First-principles data

Within detailed balance with unit sticking on optB88-vdW//rev-vdW-DF2, Nb(CH3O)5/NbSi2(10-12) (Si-terminated) (remark: the same calculation in rev-vdW-DF2 missed its lab check on binding energies) is found to have a log10 of the rate constant for desorption in s⁻¹ at 200 °C of -3.0, a log10 of the rate constant for desorption in s⁻¹ at 300 °C of 1.4 and a log10 of the rate constant for desorption in s⁻¹ at 400 °C of 4.5. NO* on N/Ti-terminated TiN(100) was studied in detailed balance with unit sticking on optB88-vdW//rev-vdW-DF2 (remark: the same calculation in rev-vdW-DF2 missed its lab check on binding energies), where its log10 of the rate constant for desorption in s⁻¹ at 200 °C equals -3.8, its log10 of the rate constant for desorption in s⁻¹ at 300 °C equals -0.2 and its log10 of the rate constant for desorption in s⁻¹ at 400 °C equals 2.3. AlCl* on Ru(0001) was studied in detailed balance with unit sticking on rev-vdW-DF2 (remark: this method missed its lab check on binding energies), where its log10 of the rate constant for desorption in s⁻¹ at 200 °C equals -16.3, its log10 of the rate constant for desorption in s⁻¹ at 300 °C equals -10.8 and its log10 of the rate constant for desorption in s⁻¹ at 400 °C equals -6.9. MoO2Cl on tetragonal MoSi2(112) with Si termination was studied in detailed balance with unit sticking on r²SCAN+rVV10//rev-vdW-DF2 (remark: the same calculation in rev-vdW-DF2 missed its lab check on binding energies; the surface itself rearranges), where its log10 of the rate constant for desorption in s⁻¹ at 200 °C equals -35.6, its log10 of the rate constant for desorption in s⁻¹ at 300 °C equals -26.1 and its log10 of the rate constant for desorption in s⁻¹ at 400 °C equals -19.5. cod adsorbed on Ir(211) (cod: 1,5-cyclooctadiene) was studied in detailed balance with unit sticking on r²SCAN+rVV10//rev-vdW-DF2 (remark: the same calculation in rev-vdW-DF2 missed its lab check on binding energies), where its log10 of the rate constant for desorption in s⁻¹ at 200 °C equals -21.0, its log10 of the rate constant for desorption in s⁻¹ at 300 °C equals -14.1 and its log10 of the rate constant for desorption in s⁻¹ at 400 °C equals -9.3. Within detailed balance with unit sticking on rev-vdW-DF2, CH2NH/Al3Ta(110) (Al-terminated) (remark: this method missed its lab check on binding energies) is found to have a log10 of the rate constant for desorption in s⁻¹ at 200 °C of 1.8, a log10 of the rate constant for desorption in s⁻¹ at 300 °C of 4.6 and a log10 of the rate constant for desorption in s⁻¹ at 400 °C of 6.5. Within detailed balance with unit sticking on r²SCAN+rVV10//rev-vdW-DF2, N2 adsorbed on Ni-terminated δ-Ni2Si(100) (axes b < a < c) (remark: the same calculation in rev-vdW-DF2 missed its lab check on binding energies) is found to have a log10 of the rate constant for desorption in s⁻¹ at 200 °C of 4.8, a log10 of the rate constant for desorption in s⁻¹ at 300 °C of 6.6 and a log10 of the rate constant for desorption in s⁻¹ at 400 °C of 7.8. Within detailed balance with unit sticking on optB88-vdW//rev-vdW-DF2, Si(CH3)3(OC(CH3)(CHC(CH3)(O))) adsorbed on Mo(110) (remark: the same calculation in rev-vdW-DF2 missed its lab check on binding energies) is found to have a log10 of the rate constant for desorption in s⁻¹ at 200 °C of -15.1, a log10 of the rate constant for desorption in s⁻¹ at 300 °C of -8.8 and a log10 of the rate constant for desorption in s⁻¹ at 400 °C of -4.4. Within detailed balance with unit sticking on r²SCAN+rVV10//rev-vdW-DF2, CH3CHCH2* on mixed Ru/Si-terminated RuSi(110) (CsCl structure) (remark: the same calculation in rev-vdW-DF2 missed its lab check on binding energies) is found to have a log10 of the rate constant for desorption in s⁻¹ at 200 °C of 7.1, a log10 of the rate constant for desorption in s⁻¹ at 300 °C of 8.8 and a log10 of the rate constant for desorption in s⁻¹ at 400 °C of 10.0. SiH3N(C(CH3)(NCH3))(CH3) adsorbed on Ni/Si-terminated NiSi(010) (axes b < a < c) was studied in detailed balance with unit sticking on r²SCAN+rVV10//rev-vdW-DF2 (remark: the same calculation in rev-vdW-DF2 missed its lab check on binding energies), where its log10 of the rate constant for desorption in s⁻¹ at 200 °C equals -5.7, its log10 of the rate constant for desorption in s⁻¹ at 300 °C equals -1.2 and its log10 of the rate constant for desorption in s⁻¹ at 400 °C equals 2.0. SiBr3I adsorbed on Si-terminated C54-TiSi2(111) was studied in detailed balance with unit sticking on optB88-vdW//rev-vdW-DF2 (remark: the same calculation in rev-vdW-DF2 missed its lab check on binding energies), where its log10 of the rate constant for desorption in s⁻¹ at 200 °C equals 11.1, its log10 of the rate constant for desorption in s⁻¹ at 300 °C equals 12.0 and its log10 of the rate constant for desorption in s⁻¹ at 400 °C equals 12.7. Within detailed balance with unit sticking on rev-vdW-DF2, Ni(iPr-dad)2 adsorbed on Si-terminated NiSi2(111) (iPr-dad: 1,4-diisopropyl-1,4-diazabutadiene) (remark: this method missed its lab check on binding energies) is found to have a log10 of the rate constant for desorption in s⁻¹ at 200 °C of 5.9, a log10 of the rate constant for desorption in s⁻¹ at 300 °C of 8.1 and a log10 of the rate constant for desorption in s⁻¹ at 400 °C of 9.6. SiO adsorbed on Al-terminated θ-CuAl2(001) was studied in detailed balance with unit sticking on rev-vdW-DF2 (remark: this method missed its lab check on binding energies), where its log10 of the rate constant for desorption in s⁻¹ at 200 °C equals -10.8, its log10 of the rate constant for desorption in s⁻¹ at 300 °C equals -6.0 and its log10 of the rate constant for desorption in s⁻¹ at 400 °C equals -2.7. Within detailed balance with unit sticking on optB88-vdW//rev-vdW-DF2, Ir(acac)(CO)2 adsorbed on Al/Ir-terminated IrAl(110) (acac: acetylacetonate) (remark: the same calculation in rev-vdW-DF2 missed its lab check on binding energies) is found to have a log10 of the rate constant for desorption in s⁻¹ at 200 °C of -9.1, a log10 of the rate constant for desorption in s⁻¹ at 300 °C of -4.2 and a log10 of the rate constant for desorption in s⁻¹ at 400 °C of -0.8. CH2CO* on Rh(211) was studied in detailed balance with unit sticking on optB88-vdW//rev-vdW-DF2 (remark: the same calculation in rev-vdW-DF2 missed its lab check on binding energies), where its log10 of the rate constant for desorption in s⁻¹ at 200 °C equals -2.4, its log10 of the rate constant for desorption in s⁻¹ at 300 °C equals 1.2 and its log10 of the rate constant for desorption in s⁻¹ at 400 °C equals 3.7. SiI4/Mo3Si(110) (Si-terminated) was studied in detailed balance with unit sticking on r²SCAN+rVV10//rev-vdW-DF2 (remark: the same calculation in rev-vdW-DF2 missed its lab check on binding energies; some starts fell apart, so it may be short-lived), where its log10 of the rate constant for desorption in s⁻¹ at 200 °C equals -8.3, its log10 of the rate constant for desorption in s⁻¹ at 300 °C equals -3.9 and its log10 of the rate constant for desorption in s⁻¹ at 400 °C equals -0.9. EtCpH adsorbed on Al/Co-terminated CoAl(110) (EtCpH: 1-ethylcyclopentadiene) was studied in detailed balance with unit sticking on r²SCAN+rVV10//rev-vdW-DF2 (remark: the same calculation in rev-vdW-DF2 missed its lab check on binding energies; the slab's lower magnetic state isn't used), where its log10 of the rate constant for desorption in s⁻¹ at 200 °C equals -6.0, its log10 of the rate constant for desorption in s⁻¹ at 300 °C equals -1.6 and its log10 of the rate constant for desorption in s⁻¹ at 400 °C equals 1.4. AlH2(Me-amd)* on Ni(111) (Me-amd: N,N'-dimethylacetamidinate) was studied in detailed balance with unit sticking on rev-vdW-DF2 (remark: this method missed its lab check on binding energies; some starts fell apart, so it may be short-lived), where its log10 of the rate constant for desorption in s⁻¹ at 200 °C equals -2.2, its log10 of the rate constant for desorption in s⁻¹ at 300 °C equals 1.7 and its log10 of the rate constant for desorption in s⁻¹ at 400 °C equals 4.3. CH3 adspecies on the Si-terminated (011) surface of PtSi (cell axes b < a < c) was studied in detailed balance with unit sticking on optB88-vdW//rev-vdW-DF2 (remark: the same calculation in rev-vdW-DF2 missed its lab check on binding energies), where its log10 of the rate constant for desorption in s⁻¹ at 200 °C equals -14.3, its log10 of the rate constant for desorption in s⁻¹ at 300 °C equals -9.0 and its log10 of the rate constant for desorption in s⁻¹ at 400 °C equals -5.3. Within detailed balance with unit sticking on r²SCAN+rVV10//rev-vdW-DF2, CO/Al3Ti(110) (Al-terminated) (remark: the same calculation in rev-vdW-DF2 missed its lab check on binding energies) is found to have a log10 of the rate constant for desorption in s⁻¹ at 200 °C of 2.6, a log10 of the rate constant for desorption in s⁻¹ at 300 °C of 4.8 and a log10 of the rate constant for desorption in s⁻¹ at 400 °C of 6.4. Within detailed balance with unit sticking on optB88-vdW//rev-vdW-DF2, IrCl3 adspecies on the Si-terminated (011) surface of IrSi (cell axes b < a < c) (remark: the same calculation in rev-vdW-DF2 missed its lab check on binding energies; a bond is so stretched that an adsorbate may be little more than its pieces; some starts fell apart, so it may be short-lived) is found to have a log10 of the rate constant for desorption in s⁻¹ at 200 °C of -31.3, a log10 of the rate constant for desorption in s⁻¹ at 300 °C of -22.7 and a log10 of the rate constant for desorption in s⁻¹ at 400 °C of -16.7. Within detailed balance with unit sticking on optB88-vdW//rev-vdW-DF2, CH3C(CH2)CH3* on W(110) (remark: the same calculation in rev-vdW-DF2 missed its lab check on binding energies) is found to have a log10 of the rate constant for desorption in s⁻¹ at 200 °C of 0.7, a log10 of the rate constant for desorption in s⁻¹ at 300 °C of 3.7 and a log10 of the rate constant for desorption in s⁻¹ at 400 °C of 5.8. Within detailed balance with unit sticking on r²SCAN+rVV10//rev-vdW-DF2, HiPr-amd adsorbed on Co(0001) (HiPr-amd: N,N'-diisopropylacetamidine) (remark: the same calculation in rev-vdW-DF2 missed its lab check on binding energies) is found to have a log10 of the rate constant for desorption in s⁻¹ at 200 °C of 4.1, a log10 of the rate constant for desorption in s⁻¹ at 300 °C of 7.0 and a log10 of the rate constant for desorption in s⁻¹ at 400 °C of 9.0. CH3CCC(CH3)O adsorbed on Al/Ni-terminated NiAl(110) was studied in detailed balance with unit sticking on RPBE//rev-vdW-DF2 (remark: the same calculation in rev-vdW-DF2 missed its lab check on binding energies), where its log10 of the rate constant for desorption in s⁻¹ at 200 °C equals 6.9, its log10 of the rate constant for desorption in s⁻¹ at 300 °C equals 9.1 and its log10 of the rate constant for desorption in s⁻¹ at 400 °C equals 10.7.